Simulation summary

At the r2SCAN+rVV10//rev-vdW-DF2 level, the surface reaction N2H4* → NH2NH* + H* over Ru(0001) in the presence of 2.5 adsorbed acac groups per nm² (1.59 nm² cell, acac: acetylacetonate) (remark: not checked against measurements) shows a reaction energy (each species adsorbed separately) of 0.46 eV.
At the optB88-vdW//rev-vdW-DF2 level, the elementary step Si2H6* → SiH3SiH2* + H* on Cl-covered Mo(110) with 5.3 preadsorbed Cl atoms per nm² (1.12 nm² cell) (remark: not checked against measurements; an adsorbate has partly split; it may split as it lands; the layer rearranges into a higher form than its reference, and a lower one may exist; an adsorbed state may be short-lived) shows a reaction energy (each species adsorbed separately) of 0.15 eV.